Computed values

crystal	space group	system	theory	remark	result
an isolated pair of neutral Ca and Nb atoms	-	lowest electronic state found, relative to the separate atoms	scalar-relativistic PBE0	not checked against measurements	interaction energy (1.2 Å apart) 53.38 eV; interaction energy (1.3 Å apart) 35.14 eV; interaction energy (1.4 Å apart) 22.91 eV; interaction energy (1.5 Å apart) 14.76 eV; interaction energy (1.6 Å apart) 9.407 eV; interaction energy (1.8 Å apart) 3.732 eV
indium gallium oxide (amorphous, 2 In per 1 Ga)	-	O atom (bonded to 4 In; 3.70 Å from the defect) at an O vacancy (charge +2; the missing O was bonded to 3 In and 1 Ga; nearest metals Ga at 2.1 Å, In at 2.4 Å, In at 2.6 Å, Ga at 3.2 Å and In at 3.3 Å)	HSE06 on r²SCAN geometries	such values missed their lab check; a learned potential made the glass	quadrupole coupling C_Q of ¹⁷O 3.11 MHz
alpha-quartz GeO2	P3121	As on O's site, with the pure elements as reservoirs	HSE06	not checked against measurements	formation energy with Fermi level at valence band top (charge -1) 9.58 eV
gas-phase reaction Rh(allyl)(CO)3 → Rh(allyl)(CO)2 + CO	-	-	a collision-limit estimate on PBE0-D3(BJ)	not checked against measurements	log10 of an upper bound on the high-pressure rate constant in s⁻¹ (200 °C) 12.2
bare molybdenum(110) versus amorphous SiO₂, OH coverage 4.1 nm⁻²	-	initial uptake of MoCl5 after the inhibitor pivalic acid (100 Pa; a layer with a one-molecule gap in each cell wherever it stays), precursor at 10 Pa	transition-state theory on optB88-vdW//r²SCAN+rVV10 (no better than guessing on published processes)	r2SCAN+rVV10 missed its lab check on sticking probabilities; first steps on ideal surfaces, not a film's selectivity; one patch of a glass that a learned potential made; the slab has a lower form; this approach missed its lab check on selectivity	log10 of the uptake rate on Mo(110) over that on SiO2 (250 °C) 3.2
gas-phase ion-pair formation e⁻ + AgMe → Ag⁺ + CH3⁻ + e⁻	-	-	CCSD(T)//ωB97X-D3(BJ)	not checked against measurements	thermochemical threshold energy at 0 K 9.36 eV
amorphous In-Ga-Zn oxide (In:Ga:Zn = 2:2:1)	-	In atom (with a share of the trapped electrons; neighbours O at 2.16, 2.17, 2.26 and 2.27 Å; nearest metal In at 2.79 Å; 3.98 Å from the defect) at interstitial H (charge -1; as a hydroxyl; nearest metals Zn at 2.4 Å, Zn at 2.5 Å, In at 2.8 Å, In at 2.9 Å and In at 2.9 Å)	r²SCAN	such values missed their lab check, which had only other elements; a learned potential made the glass; metals trap two of the electrons, and in HSE06 such forms are almost never as stable as charge +1; includes a lasting rearrangement of the glass; the sign means little, as η is near 1	quadrupole coupling C_Q of ¹¹⁵In -268 MHz; field-gradient asymmetry η 0.95
free-standing θ-Al₂O₃(010) slab (C2/m) with 12 cation layers	-	indexed on a 11.8 × 2.9 × 5.6 Å cell, bare	r²SCAN+rVV10	the same calculation in HSE06 missed its lab check; the k-mesh can miss a band edge	ionisation energy (from the bulk band edge, face with the higher vacuum level) 7.66 eV; ionisation energy (from the bulk band edge, face with the lower vacuum level) 7.52 eV